Computed values

Q: What does PET-MAD-S 1.6 (machine-learned potential) give for KSeO4 (No. 2) (+0.75% uniaxial deformation along [100])?
A: The ΔE vs. the undeformed cell is 0.050 meV atom⁻¹ and the uniaxial normal stress (compression negative) is 0.126 GPa.

Task: estimate the DFT-r2SCAN result for WAlInO6 (No. 163) (under biaxial strain of +2.4% in the (11-20) plane, other dimensions fixed).
Answer: ΔE vs. the undeformed cell 14.51 meV atom⁻¹ and average in-plane stress (tensile positive) 8.797 GPa

Task: estimate the SevenNet-0+D3(BJ) (machine-learned potential) result for BiTiBaNaO6 (No. 216) (+0.5% isotropic strain within the (001) plane).
Answer: ΔE vs. the undeformed cell 0.596 meV atom⁻¹ and average in-plane stress (tensile positive) 1.381 GPa

Task: estimate the DFT-r2SCAN result for Ga4As3Bi (No. 215) (shear strain of +4.5% between the [001] and [110] directions) (remark: doubtful: the k-mesh, or the interpolation on it, may be too coarse).
Answer: ΔE vs. the undeformed cell 6.974 meV atom⁻¹ and tangential stress 2.091 GPa

Q: What does DFT-PBEsol give for gallium(III) sulfide (No. 8) (-0.8% uniaxial deformation along [001])?
A: The ΔE vs. the undeformed cell is 0.230 meV atom⁻¹ and the uniaxial normal stress (compression negative) is -0.257 GPa.

Task: estimate the WC result for SrKCO3F (No. 187) (-1% isotropic strain within the (0001) plane).
Answer: ΔE vs. the undeformed cell 1.214 meV atom⁻¹ and average in-plane stress (tensile positive) -1.254 GPa

Q: What does PET-OMat-S (machine-learned potential) give for MnMg3O4 (No. 47) (+1.6% isotropic strain within the (010) plane)?
A: The ΔE vs. the undeformed cell is 4.138 meV atom⁻¹ and the average in-plane stress (tensile positive) is 3.894 GPa.

Task: estimate the DFT-r2SCAN result for ZnCu3Ni4 (No. 139) (under biaxial strain of -2.4% in the (100) plane, other dimensions fixed) (remark: doubtful).
Answer: ΔE vs. the undeformed cell 19.57 meV atom⁻¹

Q: What does EAM (force field) give for Au6NiPd (No. 139) (+1% isotropic strain within the (001) plane)?
A: The ΔE vs. the undeformed cell is 0.854 meV atom⁻¹ and the average in-plane stress (tensile positive) is 0.824 GPa.

Q: What does SevenNet-l3i5 (machine-learned potential) give for scandium niobate (No. 65) (+1.6% uniaxial deformation along [100])?
A: The ΔE vs. the undeformed cell is 3.954 meV atom⁻¹ and the uniaxial normal stress (compression negative) is 6.323 GPa.

Q: What does MACE-MPA-0 (machine-learned potential) give for MnNi3Y2Ge4 (No. 115) (-0.8% isotropic strain within the (001) plane)?
A: The ΔE vs. the undeformed cell is 0.797 meV atom⁻¹ and the average in-plane stress (tensile positive) is -0.975 GPa.

Q: What does EAM (force field) give for TiNi (No. 147) (under uniaxial strain of +1% in the [0001] direction, other dimensions fixed) (remark: doubtful)?
A: The ΔE vs. the undeformed cell is 1.082 meV atom⁻¹ and the uniaxial normal stress (compression negative) is 2.412 GPa.

Q: What does MACE-MPA-0 (machine-learned potential) give for PdPtHf4 (No. 123) (+0.75% isotropic strain within the (001) plane)?
A: The ΔE vs. the undeformed cell is 1.064 meV atom⁻¹ and the average in-plane stress (tensile positive) is 1.185 GPa.

Q: What does DFT-r2SCAN give for AlGaIn4N6 (No. 143) (shear strain of +4.5% between the [11-20] and [1-100] directions)?
A: The ΔE vs. the undeformed cell is 6.328 meV atom⁻¹ and the tangential stress is 3.240 GPa.

Q: What does DFT-r2SCAN give for Si5Ge6C (No. 156) (+0.75% uniaxial deformation along [0001])?
A: The ΔE vs. the undeformed cell is 0.668 meV atom⁻¹ and the uniaxial normal stress (compression negative) is 1.448 GPa.

Q: What does MACE-MPA-0 (machine-learned potential) give for La2Cu2O5 (Pbam) (-1.2% biaxial strain in the (001) plane)?
A: The ΔE vs. the undeformed cell is 2.356 meV atom⁻¹ and the average in-plane stress (tensile positive) is -2.535 GPa.